DFT results

LC-ωPBE-D3(BJ)/SMD//B3LYP-D4 predicts that the aqueous cleavage of the Si-O bond of Si(CH2Cl)(OH)2-OSiH3 (a cluster model of a low-k film or a silane's monolayer) by HF with H3O⁺ (with 3 extra water molecules treated explicitly, 1 mol L⁻¹ preassembled etchant, via an associative pathway) (remark: this method missed its lab check) has an activation free energy at 25 °C (largest rise from the reactants or any earlier minimum) of 73.7 kJ mol⁻¹ and a log10 of the per-bond transition state theory rate in s⁻¹ at 25 °C with 1 M preformed etchant complex of -0.1. ωB97M-V/SMD//B3LYP-D4 gives H3PO4-mediated Si–N bond scission by water at the Si(OH)2-NH unit of the Si(OH)2NH(SiH2NH)3 ring (silicon nitride cluster model, aqueous phase) (explicit solvation by 3 further H2O, 1 mol dm⁻³ etchant, by an associative mechanism) (remark: this method missed its lab check; ωB97M-V's Si-N barriers are far below those from measured etch rates) an activation free energy at 25 °C (largest rise from the reactants or any earlier minimum) of 57.4 kJ mol⁻¹, a base-10 logarithm of the per-bond Eyring rate in s⁻¹ at 25 °C and an etchant concentration of 1 mol L⁻¹ of 2.7 and a log10 k_Eyring (second order, per bond, k in L mol⁻¹ s⁻¹, dilute limit, 25 °C) of 2.7. ωB97M-V/SMD//B3LYP-D4 gives the aqueous Ge(OGeH3)(OH)2-OGeH3 + HCl reaction (Ge–O cleavage, GeO2 cluster model) (with 3 extra water molecules treated explicitly, 1 mol L⁻¹ preassembled etchant, via an associative pathway) (remark: this method missed its lab check) an activation free energy at 25 °C (largest rise from the reactants or any earlier minimum) of 19.6 kJ mol⁻¹ and a log10 of the per-bond transition state theory rate in s⁻¹ at 25 °C with 1 M preformed etchant complex of 9.4. LC-ωPBE-D3(BJ)/SMD//B3LYP-D4 predicts that Ge-O bond breaking by H2O in the water-solvated Ge(OGeH3)(OH)2-OGeH3 cluster model of GeO2 (pure water, 3 explicit water molecules added, associative alternative to the lowest pathway identified) (remark: this method missed its lab check) has an activation free energy at 25 °C (largest rise from the reactants or any earlier minimum) of 66.4 kJ mol⁻¹. ωB97M-V/C-PCM//B3LYP-D4 gives the aqueous cleavage of the Si-Cl bond of Si(OSiH3)(OH)2-Cl (a cluster model of SiO2 with leftover Cl) by HF (3 further explicit waters, etchant at 1 mol/L, associative path) (remark: this method missed its lab check) an activation free energy at 25 °C (largest rise from the reactants or any earlier minimum) of 47.7 kJ mol⁻¹ and a base-10 logarithm of the per-bond Eyring rate in s⁻¹ at 25 °C and an etchant concentration of 1 mol L⁻¹ of 4.4. ωB97M-V/SMD//B3LYP-D4 predicts that the Si–C bond-breaking reaction between H2O and the organosilicate low-k model compound SiF3-CH3 in the aqueous phase (neat H₂O, associative path, 3 added explicit H₂O) (remark: this method missed its lab check) has an activation free energy at 25 °C (largest rise from the reactants or any earlier minimum) of 152.8 kJ mol⁻¹ and a log10 of the per-bond transition state theory rate in s⁻¹ at 25 °C in pure H2O of -14.0. r²SCAN-D4/SMD//B3LYP-D4 predicts that the neutral hydrolysis of the Si–O bond of the borosilicate glass model cluster Si(OH)3–OB(OH)2 in water (neat H₂O, associative path, 3 added explicit H₂O) (remark: this method missed its lab check) has an activation free energy at 25 °C (largest rise from the reactants or any earlier minimum) of 64.6 kJ mol⁻¹ and a log10 of the per-bond transition state theory rate in s⁻¹ at 25 °C in pure H2O of 1.5. ωB97M-V/SMD//B3LYP-D4 predicts that the Si(OH)3-H + H2O2 reaction (Si–H oxidation, aqueous) (1 M etchant, +3 explicit H2O, multi-step oxidation) (remark: this method missed its lab check) has an activation free energy at 25 °C (largest rise from the reactants or any earlier minimum) of 128.3 kJ mol⁻¹, a base-10 logarithm of the per-bond Eyring rate in s⁻¹ at 25 °C and an etchant concentration of 1 mol L⁻¹ of -9.7 and a log10 k_Eyring (second order, per bond, k in L mol⁻¹ s⁻¹, dilute limit, 25 °C) of -9.7.